Calculated properties

harmonic transition-state theory on r²SCAN+rVV10//rev-vdW-DF2 gives the reaction Ru(CH2C(CH)CH2)(CO)3* → Ru(CO)3* + CH2C(CH)CH2* on Ru(10-15) (remark: the same calculation in rev-vdW-DF2 missed its lab check on barriers; the barrier may be too low, as DFT didn't follow the whole path) a log10 of the rate constant of the forward reaction in s⁻¹ at 200 °C of 9.4, a log10 of the rate constant of the forward reaction in s⁻¹ at 300 °C of 10.0, a log10 of the rate constant of the forward reaction in s⁻¹ at 400 °C of 10.4 and a log10 of the reverse rate constant in s⁻¹ at 300 °C, per site at unit coverages of 3.7.